PBEsol gives ordered In0.8Ga0.2P0.8As0.2 [R3m, #160] a formation energy of -0.2 eV atom⁻¹.
PBEsol gives SnGa4O7 [Pc, #7] a formation energy of -1.7 eV atom⁻¹.